Calculated properties

gaseous Ru(NMe2)2⁺, doublet, cation of: bis(dimethylamido)ruthenium / ωB97X-D3(BJ) / zero-point energy 4.497 eV
OH-terminated α-cristobalite SiO2(101) (single silanols, 4.9 OH/nm²), reaction O-H* + MoOCl4 → O-MoCl4(OH)*, 1.63 nm² cell, gas at 10 Pa / transition-state theory on optB88-vdW//r2SCAN+rVV10 (remark: r2SCAN+rVV10 missed its lab check on sticking probabilities; a higher saddle may lie on the way; with estimated vibrations) / log10 of the rate constant of the reaction from the adsorbed state in s⁻¹ (250 °C) 8.1
lone nickel (Ni) atom on free-standing monolayer h-BN with a six-atom vacancy (one ring) singly H-terminated at each of 6 rim atoms, at the transition state for passing through / r2SCAN+rVV10 / deformation energy of the sheet 1.55 eV
otherwise adsorbate-free GaN(10-10) surface, reaction C2H5* + H* → C2H6(g) (recombinative desorption) at two bonded surface atoms (Ga-C2H5 and N-H), 1.32 nm² cell / ωB97M-V//r2SCAN+rVV10 (remark: not checked against measurements) / reaction energy (to the separated products) 1.85 eV / reaction energy (to the adsorbed products, before desorption) 1.41 eV / desorption energy of the gaseous product 0.44 eV
dissociation of adsorbed SiCl2I into SiClI* and Cl* on Si-terminated t-WSi2(112) (tetragonal) / RPBE//rev-vdW-DF2 (remark: the saddle has no imaginary mode on a rigid slab) / activation barrier from the adsorbed reactant 0.40 eV
the reaction Mo(NH3)F3* → Mo(NH2)(HF)F2* on Mo/N-terminated β-Mo2N(001) / optB88-vdW//rev-vdW-DF2 (remark: the same calculation in rev-vdW-DF2 missed its lab check) / activation barrier from the adsorbed reactant 1.15 eV
diamond cubic Si (space group Fd-3m), Al(Si)–v(Si) complex, charge -2, spin 1/2, about C2h symmetry, nucleus: Si with 4 Si at 2.35 to 2.36 Å, 3.97 Å from the atom with the most spin, mean of 4 alike / HSE06 hybrid DFT / net spin on the atom (in its Voronoi cell) 0.014 electrons / net s spin on the atom (in its PAW sphere) 0.001 electrons / net p spin on the atom (in its PAW sphere) 0.006 electrons
hydroxylated m-HfO2(-111) slab with 2.3 singly coordinated and 2.3 bridge-bonded OH groups per nm² of surface, O atom (bonded to C and Si) of intact adsorbed SiPh(OMe)3, coverage 0.76 per nm² / HSE06 ΔSCF on r2SCAN+rVV10 geometries (remark: its lab check passed, but had no case like this) / core-level O 1s binding energy (from the vacuum level of the adsorbate-free surface, calibrated to one measured line) 536.47 eV / core-level O 1s binding-energy shift (relative to the substrate's own line) 1.27 eV